DFT results

According to r2SCAN, the metal atom (of those within 4 Å) whose 1s level changes most at interstitial H (charge +1) in amorphous In-Ga-Zn-O (In:Ga:Zn = 2:1:3) (remark: such values missed their lab check; a learned potential made the glass; some sites include a lasting rearrangement of the glass) has a size of the quadrupole coupling C_Q of ⁷¹Ga (mean over 4 sites where that is Ga) of 24.9 MHz, a size of the quadrupole coupling C_Q of ⁷¹Ga (lowest of 4 sites where that is Ga) of 20.2 MHz, a size of the quadrupole coupling C_Q of ⁷¹Ga (highest of 4 sites where that is Ga) of 26.9 MHz and a scatter (1σ) of the size of the quadrupole coupling C_Q of ⁷¹Ga (over 4 sites where that is Ga) of 3.1 MHz.

According to LAK on r2SCAN geometries, the nearest metal to an H on metal at an O vacancy holding one H (charge +1) in amorphous In-Ga-Zn-O (In:Ga:Zn = 3:1:1) (remark: such values missed their lab check; a learned potential made the glass; some sites include a lasting rearrangement of the glass) has a size of the quadrupole coupling C_Q of ⁷¹Ga (mean over 8 sites where that is Ga) of 17.2 MHz, a size of the quadrupole coupling C_Q of ⁷¹Ga (lowest of 8 sites where that is Ga) of 6.8 MHz, a size of the quadrupole coupling C_Q of ⁷¹Ga (highest of 8 sites where that is Ga) of 32.2 MHz, a scatter (1σ) of the size of the quadrupole coupling C_Q of ⁷¹Ga (over 8 sites where that is Ga) of 8.1 MHz, a size of the quadrupole coupling C_Q of ⁷¹Ga (mean over the 3 sites where it's bonded to 3 O and 1 H) of 17.0 MHz and a size of the quadrupole coupling C_Q of ⁷¹Ga (mean over the 5 sites where it's bonded to 4 O and 1 H) of 17.3 MHz.

According to HSE06 on r2SCAN geometries, the metal atom (of those within 4 Å) whose 1s level changes most at an O vacancy (charge +2) in indium gallium oxide (amorphous, 1 In per 5 Ga) (remark: such values missed their lab check; a learned potential made the glass; some sites include a lasting rearrangement of the glass) has a size of the quadrupole coupling C_Q of ⁷¹Ga (mean over 32 sites where that is Ga) of 25.7 MHz, a size of the quadrupole coupling C_Q of ⁷¹Ga (lowest of 32 sites where that is Ga) of 11.0 MHz, a size of the quadrupole coupling C_Q of ⁷¹Ga (highest of 32 sites where that is Ga) of 49.0 MHz, a scatter (1σ) of the size of the quadrupole coupling C_Q of ⁷¹Ga (over 32 sites where that is Ga) of 8.4 MHz, a size of the quadrupole coupling C_Q of ⁷¹Ga (mean over the 28 sites where it's bonded to 4 O) of 26.3 MHz and a size of the quadrupole coupling C_Q of ⁷¹Ga (mean over the 4 sites where it's bonded to 5 O) of 21.6 MHz.

At the HSE06 on r2SCAN geometries level, the nearest metal to an H on metal at an O vacancy holding one H (charge -1; with two electrons trapped on metals) in gallium zinc oxide (amorphous, 1 Ga per 5 Zn) (remark: such values missed their lab check; a learned potential made the glass; some sites may ionize in a larger cell; most sites are probably less stable than at charge +1) shows a size of the quadrupole coupling C_Q of ⁷¹Ga (mean over 4 sites where that is Ga) of 15.6 MHz, a size of the quadrupole coupling C_Q of ⁷¹Ga (lowest of 4 sites where that is Ga) of 9.4 MHz, a size of the quadrupole coupling C_Q of ⁷¹Ga (highest of 4 sites where that is Ga) of 22.8 MHz and a scatter (1σ) of the size of the quadrupole coupling C_Q of ⁷¹Ga (over 4 sites where that is Ga) of 7.1 MHz.

At the HSE06 on r2SCAN geometries level, a metal with a share of the trapped electrons at an O vacancy (charge 0) in amorphous In-Ga-Zn-O (In:Ga:Zn = 2:3:1) (remark: such values missed their lab check; a learned potential made the glass; some sites include a lasting rearrangement of the glass) shows a size of the quadrupole coupling C_Q of ⁷¹Ga (mean over 32 sites where that is Ga) of 19.3 MHz, a size of the quadrupole coupling C_Q of ⁷¹Ga (lowest of 32 sites where that is Ga) of 5.4 MHz, a size of the quadrupole coupling C_Q of ⁷¹Ga (highest of 32 sites where that is Ga) of 41.4 MHz, a scatter (1σ) of the size of the quadrupole coupling C_Q of ⁷¹Ga (over 32 sites where that is Ga) of 8.2 MHz, a size of the quadrupole coupling C_Q of ⁷¹Ga (mean over the 29 sites where it's bonded to 3 O) of 19.4 MHz and a size of the quadrupole coupling C_Q of ⁷¹Ga (mean over the 3 sites where it's bonded to 4 O) of 18.2 MHz.

At the r2SCAN level, the nearest metal to an H on metal at an O vacancy holding one H (charge +1) in amorphous In-Ga-Zn-O (In:Ga:Zn = 1:2:1) (remark: such values missed their lab check; a learned potential made the glass; some sites include a lasting rearrangement of the glass) shows a size of the quadrupole coupling C_Q of ⁷¹Ga (highest of 18 sites where that is Ga) of 32.7 MHz, a scatter (1σ) of the size of the quadrupole coupling C_Q of ⁷¹Ga (over 18 sites where that is Ga) of 8.4 MHz, a size of the quadrupole coupling C_Q of ⁷¹Ga (mean over the 15 sites where it's bonded to 3 O and 1 H) of 21.3 MHz and a size of the quadrupole coupling C_Q of ⁷¹Ga (mean over the 3 sites where it's bonded to 4 O and 1 H) of 18.3 MHz.

At the HSE06 on r2SCAN geometries level, a metal with a share of the trapped electrons at an O vacancy holding one H (charge -1; with two electrons trapped on metals) in amorphous In-Ga-Zn-O (In:Ga:Zn = 4:2:3) (remark: such values missed their lab check; a learned potential made the glass; most sites may ionize in a larger cell; some sites include a lasting rearrangement of the glass; most sites are probably less stable than at charge +1) shows a size of the quadrupole coupling C_Q of ⁷¹Ga (mean over 5 sites where that is Ga) of 23.5 MHz, a size of the quadrupole coupling C_Q of ⁷¹Ga (lowest of 5 sites where that is Ga) of 16.4 MHz, a size of the quadrupole coupling C_Q of ⁷¹Ga (highest of 5 sites where that is Ga) of 34.3 MHz and a scatter (1σ) of the size of the quadrupole coupling C_Q of ⁷¹Ga (over 5 sites where that is Ga) of 7.9 MHz.

According to r2SCAN, a metal with a share of the trapped electrons at an O vacancy (charge 0) in amorphous In-Ga-Zn-O (In:Ga:Zn = 1:1:2) (remark: such values missed their lab check; a learned potential made the glass; some sites include a lasting rearrangement of the glass) has a size of the quadrupole coupling C_Q of ⁷¹Ga (mean over 22 sites where that is Ga) of 18.6 MHz, a size of the quadrupole coupling C_Q of ⁷¹Ga (lowest of 22 sites where that is Ga) of 7.0 MHz, a size of the quadrupole coupling C_Q of ⁷¹Ga (highest of 22 sites where that is Ga) of 53.8 MHz and a scatter (1σ) of the size of the quadrupole coupling C_Q of ⁷¹Ga (over 22 sites where that is Ga) of 9.6 MHz.

According to r2SCAN, a metal with a share of the trapped electrons at an O vacancy holding one H (charge -1; with two electrons trapped on metals) in amorphous In-Ga-Zn oxide (In:Ga:Zn = 3:1:2) (remark: such values missed their lab check; a learned potential made the glass; most sites may ionize in a larger cell; some sites aren't minima in HSE06; most sites are probably less stable than at charge +1) has a size of the quadrupole coupling C_Q of ⁷¹Ga (mean over 6 sites where that is Ga) of 17.3 MHz, a size of the quadrupole coupling C_Q of ⁷¹Ga (lowest of 6 sites where that is Ga) of 12.9 MHz, a size of the quadrupole coupling C_Q of ⁷¹Ga (highest of 6 sites where that is Ga) of 22.2 MHz and a scatter (1σ) of the size of the quadrupole coupling C_Q of ⁷¹Ga (over 6 sites where that is Ga) of 3.0 MHz.

According to HSE06 on r2SCAN geometries, a metal with a share of the trapped electrons at an O vacancy holding one H (charge -1; with two electrons trapped on metals) in indium gallium oxide (amorphous, 3 In per 1 Ga) (remark: such values missed their lab check; a learned potential made the glass; most sites may ionize in a larger cell; some sites aren't minima in HSE06; some sites include a lasting rearrangement of the glass; most sites are probably less stable than at charge +1) has a size of the quadrupole coupling C_Q of ⁷¹Ga (mean over 8 sites where that is Ga) of 24.6 MHz, a size of the quadrupole coupling C_Q of ⁷¹Ga (lowest of 8 sites where that is Ga) of 15.8 MHz, a size of the quadrupole coupling C_Q of ⁷¹Ga (highest of 8 sites where that is Ga) of 36.4 MHz and a scatter (1σ) of the size of the quadrupole coupling C_Q of ⁷¹Ga (over 8 sites where that is Ga) of 7.2 MHz.